Calculated properties

MgCdZnS3 [R3m], +2% uniaxial strain along [11-20]; PBEsol; E(ε) − E(0) 1.552 meV/atom; uniaxial stress (+ tensile, − compressive) 1.118 GPa
YSc₂AlN₄ [No. 65], +3.6% (010) biaxial strain, out-of-plane dimension fixed; PBEsol; E(ε) − E(0) 38.59 meV/atom; mean biaxial stress (tension positive) 13.80 GPa
Cd₃HgTe₄ [No. 160], +0.75% uniaxial strain parallel to [11̄00]; Stillinger-Weber (force field); E(ε) − E(0) 0.300 meV/atom; uniaxial stress (+ tensile, − compressive) 0.375 GPa
BeO [No. 216], biaxial ε_∥ = +1.5%, (001) plane; r²SCAN; E(ε) − E(0) 3.263 meV/atom; mean biaxial stress (tension positive) 5.348 GPa
B1 InN, biaxial ε_∥ = -1.6%, (110) plane; r²SCAN; E(ε) − E(0) 8.055 meV/atom; mean biaxial stress (tension positive) -6.528 GPa
MgTe [No. 166], biaxial ε_∥ = -0.5%, (0001) plane; LDA; E(ε) − E(0) 0.414 meV/atom; mean biaxial stress (tension positive) -0.425 GPa
ScZnAlO₄ [No. 160], +2.4% uniaxial strain parallel to [0001]; rVV10; E(ε) − E(0) 4.194 meV/atom; uniaxial stress (+ tensile, − compressive) 5.149 GPa
Sr₂RuAlO₆ [No. 225], biaxial ε_∥ = +1%, (001) plane; MACE-MPA-0 (machine-learned potential) (remark: not the ground state); E(ε) − E(0) 1.855 meV/atom; mean biaxial stress (tension positive) 2.474 GPa